DFT-r2SCAN gives LaIr3Ga2 (P6/mmm) a calculated band gap of 0.00 eV.
DFT-HSE06 gives Cs1 Li3 Se4 Zn2 (Imm2) a calculated band gap of 2.87 eV.